{"compound": "amorphous Ga2O3", "system": "O atom (bonded to 3 Ga; to 4 Ga without the defect; 2.02 Å from the defect) at an O vacancy (charge +2; the missing O was bonded to 3 Ga; nearest metals Ga at 2.2 Å, Ga at 2.3 Å, Ga at 2.7 Å, Ga at 3.3 Å and Ga at 3.8 Å)", "method": "DFT-r2SCAN", "remark": "such values missed their lab check; a learned potential made the glass", "¹⁷O C_Q [MHz]": 4.48, "η (EFG)": 0.35}
{"compound": "LN", "space_group": "R3c", "system": "LiNbO3-type phase, under pure shear stress on (0001) along [2-1-10]", "method": "DFT-PBEsol", "shear component of the Cauchy stress at an imposed shear strain of 1.4% [GPa]": 0.82, "shear component of the Cauchy stress at an imposed shear strain of 3.5% [GPa]": 2.08, "shear component of the Cauchy stress at an imposed shear strain of 7% [GPa]": 4.22, "shear component of the Cauchy stress at an imposed shear strain of 10.5% [GPa]": 6.03, "shear component of the Cauchy stress at an imposed shear strain of 12.2% [GPa]": 6.64, "shear component of the Cauchy stress at an imposed shear strain of 14% [GPa]": 6.94}
{"compound": "Cu2O(100) slab with 5.6 bridge-bonded OH per nm² (native Cu oxide model)", "system": "reaction Ru(chd)(CO)3 → Ru(chd)(CO)2* + CO (Ru(chd)(CO)3 = tricarbonyl(1,3-cyclohexadiene)ruthenium), cell footprint 1.43 nm²", "method": "r2SCAN+rVV10", "q_Bader of the reacting O atom at the transition state [e]": -1.18, "q_Bader of the reacting Ru atom at the transition state [e]": 0.73, "q_Bader of the reacting C atom at the transition state [e]": 1.02}
{"compound": "free-standing ZrO2 slab (parent phase: tetragonal P42/nmc, orientation: (001), cation layers: 6)", "system": "orientation given for a 3.6 × 3.6 × 5.2 Å bulk cell, each surface carrying 1 adsorbed NH3 per 26 Å²", "method": "r2SCAN on r2SCAN+rVV10 geometries", "remark": "not checked against measurements", "bulk energy difference ΔE, parent phase minus monoclinic (P21/c) phase [meV per cation]": 79.8}
{"compound": "lone Mo adatom on the Zn-alloyed Cu(111) surface, with Zn in 25% of top-layer sites", "method": "transition-state theory on r2SCAN+rVV10", "remark": "not checked against measurements; the added element's arrangement is assumed", "k_hop per path along the easiest direction (T = 25 °C) [s⁻¹]": 6.5e+08, "k_hop per path along the easiest direction (T = 100 °C) [s⁻¹]": 3e+09, "k_hop per path along the easiest direction (T = 250 °C) [s⁻¹]": 1.7e+10, "k_hop per path along the easiest direction (T = 400 °C) [s⁻¹]": 4.6e+10}
{"compound": "dissociative ionization of gaseous NbO(NH2)3 by electron impact to give NbO(NH2)2 + NH2⁺ + 2 e⁻", "method": "PBE0-D3(BJ)//ωB97X-D3(BJ)", "remark": "not checked against measurements; a structure keeps a stray imaginary mode", "reaction threshold energy from thermochemistry at 0 K [eV]": 15.03}
{"compound": "fluorine substituting for oxygen in amorphous InGaZnO4 with a low density of 4.75 g/cm³", "system": "O site with d(O–Ga) = 1.83 Å and d(O–In) = 2.10, 2.21 Å in the defect-free cell", "method": "DFT-HSE06", "remark": "a learned potential made the glass; not checked against measurements; one site in one model", "energy change on filling the oxygen vacancy from ½F2 (charge 0 before and +1 after, Fermi level at the conduction band edge, negative if favourable) [eV]": -3.60, "energy change on filling the oxygen vacancy from ½F2 (charge +2 before and +1 after, Fermi level at the conduction band edge, negative if favourable) [eV]": -5.14}
{"compound": "gaseous SbHMe2", "method": "PBE0-D3(BJ)", "dipole moment [D]": 0.78, "orbital energy of the HOMO [eV]": -6.67, "computed ΔE_HOMO-LUMO [eV]": 6.30, "ZPE [kJ/mol]": 208.3, "absolute entropy at 298 K (standard state) [J/(mol K)]": 325, "harmonic wavenumber of the most intense infrared absorption [cm^-1]": 1929}
{"compound": "gas-phase dissociation TiCpCl3 → TiCpCl2 + Cl", "method": "B2GP-PLYP-D3(BJ)//ωB97X-D3(BJ)", "remark": "not checked against measurements", "bond dissociation energy at 0 K [eV]": 3.84}
{"compound": "La in place of Hf paired with a vacancy of O at the 180° domain wall on (010) in polar orthorhombic (Pca21) Hf0.5Zr0.5O2", "system": "with the tetragonal pattern kept and the polar layers in register, cations ordered in planes that alternate along c, charge +1, defect at (0, 0, 0) and (-0.25, -0.25, -0.25) of the non-polar parent's cell, 3-fold O site, one defect per 53 Å² of wall", "method": "r2SCAN+rVV10", "remark": "the defect changes its form as the wall passes", "shortest La bond length in the preferred domain [Å]": 2.21, "Bader partial charge of the lanthanum atom in its preferred domain [e]": 2.11}
{"compound": "the reaction Ru(cyclo[C(CH(CH2)(CH3))CHCHC(CH3)CHCH])* → Ru* + cyclo[C(CH(CH2)(CH3))CHCHC(CH3)CHCH]* on Ru(10-15)", "method": "r2SCAN+rVV10//rev-vdW-DF2", "remark": "the same calculation in rev-vdW-DF2 missed its lab check; the barrier may be far too high, as the path may not begin at the reactant's lowest pose", "E_a from the adsorbed reactant [eV]": 1.01}
{"compound": "gas-phase dissociative ionization e⁻ + V(vinyl)Cl3 → V(vinyl)Cl2 + Cl⁺ + 2 e⁻", "method": "r2SCAN-D4//ωB97X-D3(BJ)", "remark": "not checked against measurements", "reaction threshold energy from thermochemistry at 0 K [eV]": 16.60}
{"compound": "diamond-cubic Ge", "space_group": "Fd-3m", "system": "Si on Ge's site next to interstitial H, at the measured lattice, charge -1, atom: Ge with 1 Si at 2.39 Å and 3 Ge at 2.44 to 2.45 Å, 2.4 Å from the defect", "method": "r2SCAN ΔSCF", "remark": "such values missed their lab check; one k-point can split like atoms by about 0.3 eV", "Ge 2p XPS chemical shift relative to the defect-free host [eV]": -0.39, "Ge 2p initial-state CLS vs. defect-free bulk [eV]": -0.37, "screening contribution to the Ge 2p binding-energy shift with respect to the pristine crystal [eV]": -0.02}
{"compound": "an N vacancy with added O near the interface of Si3N4 on Si(001)", "system": "0.1 Å into the Si from interface 1", "method": "DFT-r2SCAN", "remark": "one site in one model; shallow levels aren't counted", "equilibrium charge state at E_F = E_VBM of Si [e]": 1, "stable charge state with the Fermi level at the conduction band minimum of Si [e]": 0.00}
{"compound": "layered hexagonal GaN alloyed with Zn and Zr (25% and 25% of the cation sublattice, respectively), flat layers imposed", "system": "0 GPa, Ga24Zn12Zr12N48 quasirandom supercell, single configuration", "method": "r2SCAN+rVV10", "effective coordination number of N": 3.9, "mean bond distance of N to its bonded neighbours [Å]": 2.026}
{"compound": "isolated Si⁰–Ag⁰ atom pair", "system": "lowest electronic state found, relative to the separated-atom limit", "method": "scalar-relativistic PBE0", "remark": "not checked against measurements", "pair potential V(r) at r = 0.2 Å [eV]": 11682.1, "pair potential V(r) at r = 0.25 Å [eV]": 7173.3, "pair potential V(r) at r = 0.3 Å [eV]": 4744.0, "pair potential V(r) at r = 0.35 Å [eV]": 3306.4, "pair potential V(r) at r = 0.4 Å [eV]": 2336.2, "pair potential V(r) at r = 0.45 Å [eV]": 1672.4}